Simulation summary

When a defect pair of Zr incorporated on the Al sublattice and Y incorporated on the Al sublattice in α-Al2O3 (R-3c) (charge -1, spin 1, about C1 symmetry, nucleus: Al with 6 O at 1.84 to 2.02 Å, 3.55 Å from the atom with the most spin) is calculated with HSE, the ²⁷Al quadrupolar coupling constant is -7.47 MHz, the quadrupole asymmetry parameter is 0.23, the atomic spin population (Voronoi partitioning) is 0.004 electrons, the atomic s spin population ρs (PAW sphere) is 0.002 electrons, the PAW-sphere p spin population of the atom is 0.002 electrons and the d-projected spin magnetization within the atom's PAW sphere is 0.001 electrons.
We ran DD-PBE0 on HSE06 geometries on Hf on Al's site next to Si on Al's site in wurtzite AlN (P63mc) (charge -1, spin 1/2, about Cs symmetry, nucleus: Al with 4 N at 1.88 to 1.90 Å, 5.5 Å from the atom with the most spin, mean of 2 alike) and found that its ²⁷Al quadrupolar coupling constant is 2.37 MHz and its atomic spin population (Voronoi partitioning) is 0.003 electrons.